First-principles data

Ti3AsSe3 [P6_3/m]; GGA-PBEsol; lowest zone-center optical phonon frequency (negative if imaginary): 83.14 cm-1
MgTi4Rh5 [P4/mmm]; PET-OMat-S (machine-learned potential); lowest zone-center optical phonon frequency (negative if imaginary): 56.91 cm-1
Tl2Pb2Se3 [C2/m]; GGA-PBEsol; lowest zone-center optical phonon frequency (negative if imaginary): 35.75 cm-1
NaHgSe [C2/m]; PET-OMat-S (machine-learned potential); lowest zone-center optical phonon frequency (negative if imaginary): 36.49 cm-1
BaRh2In5 [Immm]; GGA-PBEsol; lowest zone-center optical phonon frequency (negative if imaginary): 44.36 cm-1
IrPt4Ni5 [P4/mmm]; PET-OMat-S (machine-learned potential); lowest zone-center optical phonon frequency (negative if imaginary): 45.52 cm-1
Ca2NbN3 [C2/c]; GGA-PBEsol; lowest zone-center optical phonon frequency (negative if imaginary): 80.26 cm-1; mean electronic dielectric constant ε∞: 6.904; n_avg (long-wavelength limit, mean over directions): 2.628
TiV2WN2 [Imm2]; PET-OMAD-S (machine-learned potential); lowest zone-center optical phonon frequency (negative if imaginary): -53.29 cm-1
Ir2PdGa3 [P4/mmm]; PET-OMat-S (machine-learned potential); lowest zone-center optical phonon frequency (negative if imaginary): 46.64 cm-1
Ni2MoGe3 [Pmc21]; PET-OMat-S (machine-learned potential); lowest zone-center optical phonon frequency (negative if imaginary): 95.41 cm-1
B2NP [Pmn21]; GGA-PBEsol; lowest zone-center optical phonon frequency (negative if imaginary): 205.6 cm-1
K2Li2ThS4 [C2/m]; PET-MAD-S 1.6 (machine-learned potential); lowest zone-center optical phonon frequency (negative if imaginary): 70.18 cm-1
RuRhPt2Al4 [P4mm]; GGA-PBEsol; lowest zone-center optical phonon frequency (negative if imaginary): 73.86 cm-1
SrCa2Zn2 [Cmmm]; GGA-PBEsol; lowest zone-center optical phonon frequency (negative if imaginary): 70.30 cm-1
Ta4VGe3 [I4/mcm]; GGA-PBEsol; lowest zone-center optical phonon frequency (negative if imaginary): 74.72 cm-1
Pt5NiCu6 [Immm]; PET-OMat-S (machine-learned potential); lowest zone-center optical phonon frequency (negative if imaginary): 72.66 cm-1
MgScGa [P-62m]; GGA-PBEsol; lowest zone-center optical phonon frequency (negative if imaginary): 119.9 cm-1
ordered In0.2Ga0.8P [I-4m2]; GGA-PBEsol; lowest zone-center optical phonon frequency (negative if imaginary): 62.39 cm-1
Y2Cu2O5 [C2/m]; MACE-MPA-0 (machine-learned potential); lowest zone-center optical phonon frequency (negative if imaginary): 82.32 cm-1
Ba5Mg4In4 [C2/m]; GGA-PBEsol (remark: doubtful: it relaxed to a cell whose proportions differ from the given one's by over 8%); lowest zone-center optical phonon frequency (negative if imaginary): 35.25 cm-1
Ba4SbTe2Cl [I4/mmm]; GGA-PBEsol; lowest zone-center optical phonon frequency (negative if imaginary): 32.37 cm-1
Co4Pd [R-3m]; MEAM (force field); lowest zone-center optical phonon frequency (negative if imaginary): 88.24 cm-1
Ag4Sn [I4/m]; PET-MAD-S 1.6 (machine-learned potential); lowest zone-center optical phonon frequency (negative if imaginary): 72.78 cm-1
Hf2TiVN4 [R-3m]; GGA-PBEsol; lowest zone-center optical phonon frequency (negative if imaginary): 92.80 cm-1
Mg4GaSn5 [P4/mmm]; PET-OMat-S (machine-learned potential); lowest zone-center optical phonon frequency (negative if imaginary): 16.01 cm-1
K2AgNiBr6 [R-3]; GGA-PBEsol; lowest zone-center optical phonon frequency (negative if imaginary): 15.03 cm-1
Cd4HgSeTe4 [Imm2]; PET-MAD-S 1.6+D3(BJ) (machine-learned potential); lowest zone-center optical phonon frequency (negative if imaginary): 17.12 cm-1
Fe5O8 [C2/m]; MACE-MPA-0 (machine-learned potential); lowest zone-center optical phonon frequency (negative if imaginary): 131.4 cm-1
CoPt3Cu2 [Pmm2]; GGA-PBEsol; lowest zone-center optical phonon frequency (negative if imaginary): 68.00 cm-1
Ta11Ru [Immm]; GGA-PBEsol; lowest zone-center optical phonon frequency (negative if imaginary): 93.40 cm-1
ordered Hf0.5Zr2.5C2 [C2/m]; MACE-MPA-0 (machine-learned potential); lowest zone-center optical phonon frequency (negative if imaginary): 125.2 cm-1
CuGeP2 [I-42d]; GGA-PBEsol; lowest zone-center optical phonon frequency (negative if imaginary): 97.34 cm-1